First-principles data

We ran rev-vdW-DF2 on Ag2Cd5Ir4Mg (I4/mmm) (remark: doubtful: it includes the strain energy of another functional's geometry) and found that its mixing energy relative to Mg3Ir2Ag and Cd3Ir2Ag in the P4/mmm structure is -9.028 meV per atom.